Q: What does r²SCAN give for SrSnN2 (I-42d)?
A: The hydrostatic pressure coefficient of the energy gap is 20.6 meV/GPa, the calculated derivative of the band gap with respect to ln V is -1.60 eV, the calculated V(∂Eg^dir/∂V) is -1.60 eV and the bulk modulus is 78.1 GPa.

Q: What does r2SCAN+U give for Na2Ni2CoO6 (C2/m)?
A: The electron effective mass for density of states calculations is 7.9 mₑ, the conduction band effective density of states Nc at 300 K is 5.6e+20 cm⁻³, the gap to the next-higher conduction band in the same spin channel is 0.22 eV, the hole eff. mass is 2.6 mₑ, the valence-band density-of-states effective mass is 5.9 mₑ and the valence band effective density of states Nv at 300 K is 3.6e+20 cm⁻³.

Q: What does r²SCAN give for Ba2Pd12Sn7 (P-3)?
A: The Ba 5d partial density of states at the Fermi level per eV per Ba atom is 0.59, the Pd 4d partial density of states at the Fermi level per eV per Pd atom is 0.28, the Sn 5s partial density of states at the Fermi level per eV per Sn atom is 0.081 and the Sn 5p partial density of states at the Fermi level per eV per Sn atom is 0.62.

Q: What does r²SCAN give for Zr2FePdSb2 (I-42d)?
A: The K0 is 138 GPa.

Task: estimate the r2SCAN+rVV10 result for Ba2CuAg3Sb4 (P-4m2).
Answer: optical dielectric constant (real part, 633 nm) 11 and absorptive part ε2 of the complex permittivity for 633 nm light 9.8

Q: What does r²SCAN give for Fe2Co2Ni3 (C2/m)?
A: The mean Bader effective charge QB of Fe is 0.37 e, the mean Bader effective charge QB of Co is -0.05 e and the mean Bader effective charge QB of Ni is -0.21 e.

Q: What does r2SCAN+rVV10 give for La2MgSb4 (P-4m2)?
A: The distance between the nearest magnesium and antimony atoms is 2.85 Å, the dNN(Sb–Sb) is 3.06 Å and the distance between the nearest lanthanum and antimony atoms is 3.28 Å.

Task: estimate the r2SCAN+U result for NiFe2(PO4)3 (R-3c).
Answer: main component Vzz of the EFG tensor at P 1.24 ×10²¹ V/m² and asymmetry parameter of the electric field gradient at P 0.11